DFT results

Crystal & Space group & System & measured & Functional & Remark & Result \\
\hline
cubic WMo₂Cr & F4̄3m & -2.25% biaxial strain in the (001) plane, other dimensions held & - & LDA & - & ΔE vs. the undeformed cell 33.47 meV per atom; average in-plane normal stress (+ tensile, − compressive) -18.00 GPa \\
orthorhombic BaSr₂O₃ & Immm & - & - & Hartree-Fock+SOC & - & K_0 84 GPa \\
rhombohedral Bi₂S₂Se & R3̄m & - & - & rVV10 & - & formation enthalpy -0.4 eV/atom \\
hexagonal ScHf₃Zr₂ & P6̄2m & - & - & r²SCAN & - & average DOS within approximately ±0.2 eV of the Fermi level 0.644 states/eV per atom \\
cubic HfAuSn & F4̄3m & - & - & LDA & - & formation enthalpy -0.3 eV/atom \\
hexagonal TiCuIn & P6₃/mmc & - & - & HSE06 & - & minimum optical phonon frequency ω_min at the Γ point (imaginary modes negative) 74.95 cm^-1 \\
Sn3BiSbSe6 & P312 & - & - & HSE06 & - & calculated band-gap energy 0.0 eV \\
monoclinic Ga₂Te₂S₃ & C2/m & - & - & HSE06+D3(BJ) & - & calculated band-gap energy 0.9 eV \\
Cd4Zn3S5Te2 & R3m & at 1.5 GPa & - & Stillinger-Weber (force field) & without LO-TO splitting & highest Γ-point phonon frequency 443 cm^-1 \\
cubic HgNi & Pm3̄m & -1.5% biaxial strain in the (001) plane & - & vdW-DF2 & - & minimum optical phonon frequency ω_min at the Γ point (imaginary modes negative) 122.9 cm^-1 \\
rhombohedral MgZnO₂ & R3̄m & - & Mg0.5Zn0.5O (alloy): band gap = 4.5 eV (film) & WC & - & calculated band-gap energy 2.7 eV \\
trigonal LiLuTe₂ & P3m1 & - & - & r²SCAN & - & m_h* (harmonic average over directions) 0.345 m_0 \\
SrMgIn2Al & I-4m2 & - & - & PBEsol+D3(BJ) & - & formation enthalpy -0.3 eV/atom \\
Zn2As3Br & C2/c & - & - & PBEsol & - & mean atomic volume 22 A^3/atom \\
hexagonal Ti₆Ga₂As & P6̄2m & - & - & PET-OMAD-S (machine-learned potential) & without LO-TO splitting & highest Γ-point phonon frequency 315 cm^-1 \\
orthorhombic Hf₃ZrCN₃ & Immm & - & - & r²SCAN & - & calculated band-gap energy 0.0 eV \\